Calculated properties

At the rev-vdW-DF2 level, the elementary step SiF3I* + * → SiF2I* + F* on tetragonal MoSi2(112) with Si termination (remark: not checked against measurements) shows a reaction energy relative to isolated adsorbed species, without coadsorbate interactions of -1.10 eV. According to ωB97M-V//ωB97X-D3(BJ), the product complex of the gas-phase ligand exchange RhCl(CO)2 + Al(N(CH3)2)3 → Rh(N(CH3)2)(CO)2 + Al(N(CH3)2)2Cl (singlet) (remark: not checked against measurements) has a H(298 K) − ΣH(free reactants, 298 K) of -292.2 kJ mol⁻¹.